First-principles data

Calculations on Co₂HgS₄ (Fd3̄m, #227) with r2SCAN yield an effective mass of electrons of 0.58 mₑ.